{"formula": "La6SeSO6", "sg": "R3", "xc": "r2SCAN", "mean electron mass [electron masses]": 0.78}
{"formula": "Sn4GeS5Se5", "sg": "Cm", "xc": "PBEsol+D3(BJ)", "mean electron mass [electron masses]": 0.43}
{"formula": "NaAlSn2O6", "sg": "R3", "xc": "r2SCAN", "mean electron mass [electron masses]": 0.31}
{"formula": "ZrSnSe4", "sg": "Cmc21", "case": "sheet, 3 layers", "xc": "LDA", "mean electron mass [electron masses]": 0.45}
{"formula": "Cs5F4Cl", "sg": "C2/m", "xc": "LDA", "mean electron mass [electron masses]": 1.37}
{"formula": "NaCl-type barium polonide", "xc": "SCAN+rVV10", "mean electron mass [electron masses]": 0.36}
{"formula": "Ga2NP", "sg": "P1", "xc": "r2SCAN", "mean electron mass [electron masses]": 0.14}
{"formula": "Sc2InAl2N5", "sg": "Imm2", "xc": "r2SCAN", "mean electron mass [electron masses]": 0.46}
{"formula": "Ga2Al3Sb4P", "sg": "Cm", "xc": "r2SCAN", "mean electron mass [electron masses]": 0.21}
{"formula": "LiNbRhIn", "sg": "F-43m", "xc": "r2SCAN", "remark": "doubtful", "mean electron mass [electron masses]": 0.32}
{"formula": "Co4Se4Br3Cl", "sg": "P1", "xc": "r2SCAN+rVV10", "remark": "doubtful", "mean electron mass [electron masses]": 0.62}
{"formula": "Cd2Zn2STe3", "sg": "Cm", "xc": "r2SCAN", "mean electron mass [electron masses]": 0.13}
{"formula": "MoTe2 (molybdenum(IV) telluride)", "sg": "P-6m2", "case": "freestanding sheet, 2-layer stack", "xc": "EV93", "mean electron mass [electron masses]": 0.54}
{"formula": "Li2SrAsH", "sg": "Cmcm", "xc": "SG4", "mean electron mass [electron masses]": 0.73}
{"formula": "Mg2Al2Se3Te2", "sg": "P-3m1", "xc": "rVV10", "mean electron mass [electron masses]": 0.31}
{"formula": "SrSiO3 (strontium metasilicate)", "sg": "R-3m", "xc": "PBEsol+D3", "mean electron mass [electron masses]": 0.43}
{"formula": "TaGaOCl4", "sg": "C2", "xc": "PBEsol", "mean electron mass [electron masses]": 1.00}
{"formula": "NbSeSI2", "sg": "P-1", "case": "freestanding sheet, 1L nanosheet", "xc": "optB88-vdW", "mean electron mass [electron masses]": 0.96}
{"formula": "LiLuSTe", "sg": "P3m1", "xc": "r2SCAN", "remark": "doubtful", "mean electron mass [electron masses]": 0.74}
{"formula": "HfZr3Se8", "sg": "P1", "xc": "PBEsol", "mean electron mass [electron masses]": 0.83}
{"formula": "ZnCd4S4Se", "sg": "P1", "xc": "BEEF-vdW", "mean electron mass [electron masses]": 0.12}
{"formula": "K2SBr6", "sg": "Fm-3m", "xc": "MS0", "mean electron mass [electron masses]": 0.36}
{"formula": "SrAu2SiSe4", "sg": "I222", "xc": "PBEsol", "mean electron mass [electron masses]": 0.24}
{"formula": "VCdI4", "sg": "C2/m", "xc": "r2SCAN+D3(BJ)", "mean electron mass [electron masses]": 0.47}
{"formula": "KInP", "sg": "P-1", "xc": "BEEF-vdW", "mean electron mass [electron masses]": 0.23}
{"formula": "Bi2Sb4S4Te5", "sg": "Cm", "case": "freestanding sheet, 1L nanosheet", "xc": "r2SCAN+rVV10", "mean electron mass [electron masses]": 0.15}
{"formula": "Lu2VBiO8", "sg": "I-4", "xc": "MVS", "remark": "doubtful", "mean electron mass [electron masses]": 3.78}
{"formula": "AgSbS2", "sg": "Pnma", "xc": "r2SCAN", "mean electron mass [electron masses]": 0.36}
{"formula": "K2CdGeS4", "sg": "I-42m", "xc": "PBEsol+D3(BJ)", "remark": "doubtful", "mean electron mass [electron masses]": 0.56}
{"formula": "SrCaI4", "sg": "P2/m", "xc": "HISS+SOC", "remark": "doubtful", "mean electron mass [electron masses]": 0.61}
{"formula": "Rb3RhCl5F", "sg": "Cm", "xc": "PBEsol", "remark": "doubtful", "mean electron mass [electron masses]": 1.89}
{"formula": "Zn3SiGe2C3S3", "sg": "P31m", "xc": "r2SCAN", "mean electron mass [electron masses]": 0.34}